Calculated properties

Formula & Symmetry & System & Functional & Remark & Maximum zone-center phonon frequency (no LO-TO splitting) [cm^-1] \\
\hline
cubic Be4 O1 Se3 & No. 215 & - & PBEsol & without LO-TO splitting & 645 \\
rhombohedral cesium potassium indium chloride CsK$_{2}$InCl$_{6}$ & No. 146 & -1% equibiaxial strain in (0001) & PBEsol & without LO-TO splitting & 262 \\
orthorhombic silver hafnium selenide Ag$_{2}$HfSe$_{3}$ & No. 44 & - & rev-vdW-DF2 & without LO-TO splitting & 247 \\
tetragonal Cl2 Cs2 I2 Sn1 & No. 139 & - & LDA & without LO-TO splitting & 123 \\
monoclinic ordered Zr$_{0.25}$Ti$_{0.75}$Si & No. 8 & +2% [100] uniaxial strain & r2SCAN & without LO-TO splitting & 466 \\
orthorhombic As1 Bi1 Fr4 Sb4 & No. 42 & - & PET-MAD-S 1.6 (machine-learned potential) & without LO-TO splitting & 227 \\
PdSn2 & Fm-3m & -1.5% uniaxial strain along [001] & PET-OMAD-S (machine-learned potential) & without LO-TO splitting & 140 \\
tetragonal calcium beryllium zinc oxide CaBeZn$_{2}$O$_{4}$ & No. 121 & - & SevenNet-l3i5 (machine-learned potential) & without LO-TO splitting & 691 \\
tetragonal yttrium tin nitride YSn$_{2}$N$_{3}$ & No. 139 & - & PET-MAD-S 1.6 (machine-learned potential) & without LO-TO splitting & 431 \\
orthorhombic B3 N2 P1 & No. 44 & +3.6% equibiaxial strain in (100) & r2SCAN & without LO-TO splitting & 931 \\
L10 VIr & - & - & HISS+SOC & without LO-TO splitting & 261 \\
cubic SrMgZnAl intermetallic & No. 216 & at a pressure of 1.5 GPa & LDA+U & without LO-TO splitting & 238 \\
tetragonal ordered Cd$_{0.2}$Mg$_{0.8}$O & No. 119 & strained +6.75% in shear between [001] and [100] & PBEsol & without LO-TO splitting & 632 \\
orthorhombic ordered Cd$_{0.5}$Zn$_{0.5}$Se & No. 26 & - & PBEsol & without LO-TO splitting & 217 \\
IBr & Cmcm & - & HSE06+D3 & without LO-TO splitting & 187 \\
tetragonal Ni$_{2}$CuAl intermetallic & No. 139 & - & PBEsol & without LO-TO splitting & 335 \\